[r2SCAN] wurtzite Al0.67Sc0.33N with Si on 18.8% of the cation sites and compensating vacancies on 6.25% of the cation sites, stress-free, one quasi-random Al20Sc16Si9N48 cell (remark: the same calculation in r2SCAN+rVV10 missed its lab check): electromechanical coupling kt² = 19.2 %
[HSE06] Y-substituted wurtzite Al0.67Sc0.33N (4.17% cation-site substitution), relaxed lattice parameters and positions (zero stress), one Al30Sc16Y2N48 SQS, no configurational averaging (remark: the same calculation in r2SCAN+rVV10 missed its lab check): electromechanical coupling kt² = 23.1 %
[PBEsol] La-substituted wurtzite Al0.75Sc0.25N (16.7% cation-site substitution), (0001) film, -3% biaxial strain, one Al28Sc12La8N48 SQS (remark: the same calculation in r2SCAN+rVV10 missed its lab check): electromechanical coupling kt² = 4.2 %
[LDA] wurtzite AlN with B on 4.17% of the cation sites and La on 4.17% of the cation sites, stress-free, one quasi-random Al44B2La2N48 cell (remark: the same calculation in r2SCAN+rVV10 missed its lab check): electromechanical coupling kt² = 7.9 %
[r2SCAN] GaN (wurtzite), Zn content 8.33% and Sn content 8.33% of cation sites, relaxed lattice parameters and positions (zero stress), one Ga40Zn4Sn4N48 SQS, no configurational averaging (remark: not checked against measurements): electromechanical coupling kt² = 1.9 %
[HSE06] Gd-substituted wurtzite Al0.67Sc0.33N (4.17% cation-site substitution), relaxed lattice parameters and positions (zero stress), one Al30Sc16Gd2N48 SQS, no configurational averaging (remark: the same calculation in r2SCAN+rVV10 missed its lab check): electromechanical coupling kt² = 22.1 %
[r2SCAN] GaN (wurtzite), Ca content 16.7% and Zr content 16.7% of cation sites, relaxed lattice parameters and positions (zero stress), one Ga32Ca8Zr8N48 SQS, no configurational averaging (remark: not checked against measurements): electromechanical coupling kt² = 6.3 %
[r2SCAN] Sb-substituted wurtzite GaN (16.7% cation-site substitution), relaxed lattice parameters and positions (zero stress), one Ga40Sb8N48 SQS, no configurational averaging (remark: not checked against measurements; the gap is narrow, which makes responses unsure): electromechanical coupling kt² = 0.0 %
[r2SCAN] Gd-substituted wurtzite AlN (33.3% cation-site substitution), (0001) film, +2% biaxial strain, one Al32Gd16N48 SQS (remark: the same calculation in r2SCAN+rVV10 missed its lab check): electromechanical coupling kt² = 13.0 %
[r2SCAN] Sc-doped wurtzite GaN with Sc on 41.7% of cation sites, filling adjacent (0001) planes one after another, Ga28Sc20N48 periodic cell, no epitaxial constraint, relaxed lattice (remark: not checked against measurements): electromechanical coupling kt² = 3.6 %
[HSE06] GaN (wurtzite), Sr content 4.17% and Sn content 4.17% of cation sites, relaxed lattice parameters and positions (zero stress), one Ga44Sr2Sn2N48 SQS, no configurational averaging (remark: not checked against measurements): electromechanical coupling kt² = 1.9 %
[LDA] wurtzite Al0.67Sc0.33N with La on 16.7% of the cation sites, (0001) film at +3% biaxial strain, one quasi-random Al24Sc16La8N48 cell (remark: the same calculation in r2SCAN+rVV10 missed its lab check): electromechanical coupling kt² = 25.5 %
[PBEsol] Sc-substituted wurtzite AlN (25% cation-site substitution), (0001) film, -1% biaxial strain, one Al36Sc12N48 SQS (remark: the same calculation in r2SCAN+rVV10 missed its lab check): electromechanical coupling kt² = 13.3 %
[LDA] wurtzite-type ZnO, (0001) growth plane, +3% biaxial strain (remark: not checked against measurements): electromechanical coupling kt² = 15.9 %
[r2SCAN+rVV10] AlN (wurtzite), Sr content 8.33% and Ti content 8.33% of cation sites, relaxed lattice parameters and positions (zero stress), one Al40Sr4Ti4N48 SQS, no configurational averaging (remark: this method missed its lab check): electromechanical coupling kt² = 6.5 %
[PBEsol] AlN (wurtzite), In content 8.33% and Y content 8.33% of cation sites, relaxed lattice parameters and positions (zero stress), one Al40In4Y4N48 SQS, no configurational averaging (remark: the same calculation in r2SCAN+rVV10 missed its lab check): electromechanical coupling kt² = 8.0 %
[HSE06] wurtzite GaN with substitutional Ca on 6.25% of cations, charge-compensated by N vacancies on 2.08% of the N sublattice, relaxed lattice parameters and positions (zero stress), one Ga45Ca3N47 SQS, no configurational averaging (remark: not checked against measurements): electromechanical coupling kt² = 3.2 %
[r2SCAN+rVV10] ZnO (wurtzite), Na content 4.17% and Ga content 4.17% of cation sites, relaxed lattice parameters and positions (zero stress), one Zn44Na2Ga2O48 SQS, no configurational averaging (remark: not checked against measurements): electromechanical coupling kt² = 8.8 %
[r2SCAN+rVV10] AlN (wurtzite), Ca content 16.7% and Ti content 16.7% of cation sites, (0001) film, -2% biaxial strain, one Al32Ca8Ti8N48 SQS (remark: this method missed its lab check): electromechanical coupling kt² = 4.0 %
[LDA] AlN (wurtzite), Li content 16.7% and Ta content 16.7% of cation sites, relaxed lattice parameters and positions (zero stress), one Al32Li8Ta8N48 SQS, no configurational averaging (remark: the same calculation in r2SCAN+rVV10 missed its lab check; functionals disagree widely): electromechanical coupling kt² = 34.5 %
[PBEsol] Lu-substituted wurtzite Al0.83Sc0.17N (8.33% cation-site substitution), relaxed lattice parameters and positions (zero stress), one Al36Sc8Lu4N48 SQS, no configurational averaging (remark: the same calculation in r2SCAN+rVV10 missed its lab check): electromechanical coupling kt² = 17.0 %
[PBEsol] wurtzite GaN with Y on 8.33% of the cation sites, (0001) film at +1% biaxial strain, one quasi-random Ga44Y4N48 cell (remark: not checked against measurements): electromechanical coupling kt² = 4.6 %
[r2SCAN+rVV10] Lu-substituted wurtzite Al0.75Sc0.25N (8.33% cation-site substitution), relaxed lattice parameters and positions (zero stress), one Al32Sc12Lu4N48 SQS, no configurational averaging (remark: this method missed its lab check): electromechanical coupling kt² = 18.5 %
[LDA] wurtzite GaN with Sc on 50% of the cation sites, (0001) film at +2% biaxial strain, one quasi-random Ga24Sc24N48 cell (remark: not checked against measurements): electromechanical coupling kt² = 42.3 %
[PBEsol] AlN (wurtzite), Sr content 8.33% and Zr content 8.33% of cation sites, relaxed lattice parameters and positions (zero stress), one Al40Sr4Zr4N48 SQS, no configurational averaging (remark: the same calculation in r2SCAN+rVV10 missed its lab check): electromechanical coupling kt² = 7.7 %
[r2SCAN] AlN (wurtzite), Zn content 16.7% and Zr content 16.7% of cation sites, (0001) film, +2% biaxial strain, one Al32Zn8Zr8N48 SQS (remark: the same calculation in r2SCAN+rVV10 missed its lab check): electromechanical coupling kt² = 18.2 %
[LDA] AlN (wurtzite), Ca content 8.33% and Si content 8.33% of cation sites, (0001) film, +2% biaxial strain, one Al40Ca4Si4N48 SQS (remark: the same calculation in r2SCAN+rVV10 missed its lab check): electromechanical coupling kt² = 14.4 %
[PBEsol] anion-substituted WZ AlN ([As] = 4.17% of anions), Al48N46As2 periodic cell, no epitaxial constraint, relaxed lattice (remark: the same calculation in r2SCAN+rVV10 missed its lab check): electromechanical coupling kt² = 6.3 %
[HSE06] Nd-substituted wurtzite GaN (4.17% cation-site substitution), relaxed lattice parameters and positions (zero stress), one Ga46Nd2N48 SQS, no configurational averaging (remark: not checked against measurements): electromechanical coupling kt² = 2.0 %
[PBEsol] La-substituted wurtzite GaN (8.33% cation-site substitution), (0001) film, -2% biaxial strain, one Ga44La4N48 SQS (remark: not checked against measurements): electromechanical coupling kt² = 1.1 %
[LDA] wurtzite AlN with compensating vacancies on 2.08% of the cation sites and compensating vacancies on 2.08% of the N sites, stress-free, Al47N47 cell (remark: the same calculation in r2SCAN+rVV10 missed its lab check): electromechanical coupling kt² = 8.6 %
[r2SCAN] wurtzite GaN:Sc with 25% cation substitution and Sc columns running along the c axis, Ga36Sc12N48 periodic cell, no epitaxial constraint, relaxed lattice (remark: not checked against measurements): electromechanical coupling kt² = 5.4 %